Simulation summary

| Compound | Space group | Theory | Result |
|---|---|---|---|
| tetragonal ordered BaMg<sub>0.5</sub>Zn<sub>1.5</sub>Ag<sub>2</sub> | P-4m2 | DFT (r2SCAN) | interband imaginary permittivity ε″ at 0.5 eV 75; interband imaginary permittivity ε″ at 0.75 eV 47; interband imaginary permittivity ε″ at 1 eV 34; interband imaginary permittivity ε″ at 1.25 eV 27; interband imaginary permittivity ε″ at 1.5 eV 22; interband imaginary permittivity ε″ at 2 eV 14 |
| Ti6MnP2 | P-62m | DFT (r2SCAN) | interband imaginary permittivity ε″ at 3 eV 17; interband imaginary permittivity ε″ at 5 eV 8.5 |
| orthorhombic CuGa<sub>4</sub>La | Cmcm | DFT (r2SCAN) | interband imaginary permittivity ε″ at 0.5 eV 128; interband imaginary permittivity ε″ at 0.75 eV 80; interband imaginary permittivity ε″ at 1 eV 54; interband imaginary permittivity ε″ at 1.25 eV 40; interband imaginary permittivity ε″ at 1.5 eV 33; interband imaginary permittivity ε″ at 2 eV 25 |
| orthorhombic AlAu<sub>2</sub>Sr<sub>2</sub> | Fdd2 | DFT (r2SCAN) | interband imaginary permittivity ε″ at 0.5 eV 69; interband imaginary permittivity ε″ at 0.75 eV 39; interband imaginary permittivity ε″ at 1 eV 37; interband imaginary permittivity ε″ at 1.25 eV 28; interband imaginary permittivity ε″ at 1.5 eV 21; interband imaginary permittivity ε″ at 2 eV 13 |
| tetragonal Ca<sub>2</sub>InNi<sub>4</sub>Sn<sub>3</sub> | P-4m2 | DFT (r2SCAN) | interband imaginary permittivity ε″ at 0.5 eV 83; interband imaginary permittivity ε″ at 0.75 eV 38; interband imaginary permittivity ε″ at 1 eV 25; interband imaginary permittivity ε″ at 1.25 eV 18; interband imaginary permittivity ε″ at 1.5 eV 14; interband imaginary permittivity ε″ at 2 eV 12 |
| trigonal HfNNb | P3m1 | DFT (r2SCAN) | interband imaginary permittivity ε″ at 0.5 eV 27; interband imaginary permittivity ε″ at 0.75 eV 49; interband imaginary permittivity ε″ at 1 eV 40; interband imaginary permittivity ε″ at 1.25 eV 30; interband imaginary permittivity ε″ at 1.5 eV 25; interband imaginary permittivity ε″ at 2 eV 22 |
| Mg3Zn2In2 | C2/m | DFT (r2SCAN) | interband imaginary permittivity ε″ at 0.5 eV 108; interband imaginary permittivity ε″ at 0.75 eV 67; interband imaginary permittivity ε″ at 1 eV 51; interband imaginary permittivity ε″ at 1.25 eV 30; interband imaginary permittivity ε″ at 1.5 eV 23; interband imaginary permittivity ε″ at 2 eV 27 |
| monoclinic Ni<sub>4</sub>SbZn | C2/m | DFT (r2SCAN) | interband imaginary permittivity ε″ at 0.5 eV 73; interband imaginary permittivity ε″ at 0.75 eV 38; interband imaginary permittivity ε″ at 1 eV 26; interband imaginary permittivity ε″ at 1.25 eV 21; interband imaginary permittivity ε″ at 1.5 eV 17; interband imaginary permittivity ε″ at 2 eV 12 |